At the r²SCAN level, a H interstitial defect in CaAuAs (space group P6₃/mmc) shows a binding energy of a single interstitial H atom of -0.78 eV, an excess volume of the cell with one added H atom over the pristine cell of 5.4 Å3 and a change in total magnetic moment of the cell on adding one H atom of 0.00 μ_B.